First-principles data

1. parallel bilayer of ZrS2 on GaSe in AbbA AbC stacking, stacking order: bottom → top, anions: uppercase, in-plane lattices: strained to match: rev-vdW-DF2 (remark: not checked against measurements) electrostatic potential of the top vacuum region relative to the bottom one -190.1 mV